When the fcc rhodium (111) junction with a 7-atomic-plane Ta-terminated rock-salt TaN(111) liner (listed from the bottom up, matched at 4:3:4 surface cells, strained by up to 0.1%, each crystal's close-packed rows turned from the last one's by 30° then 30°, the two leads aligned) is calculated with r²SCAN (remark: an idealized interface), the electrons lost per unit area by the lower Rh (Bader analysis, negative if gained) is -6.9 e/nm², the net Bader charge per unit area of the TaN is 13.7 e/nm² and the upper rhodium net Bader charge per unit area is -6.9 e/nm².